Simulation summary

The reaction [C4H10O2Si]H* + RuO4 → [C4H10O2Si]ORuO2(OH)* at a full inhibitor layer of butyltrihydroxysilane (bound by Si(nBu)(OH)3 + H* → SiC4H11O2* + H2O; 2.8 per nm²) on amorphous SiO2 film surface with an areal OH density of 4.1/nm² (surface cell area 1.45 nm²) was studied in r2SCAN+rVV10 (remark: one patch of a glass that a learned potential made; the slab has a lower form), where its reacting H-O distance at the transition state equals 1.15 Å, its reacting C-O distance at the transition state equals 2.36 Å and its reacting C-H distance at the transition state equals 1.44 Å.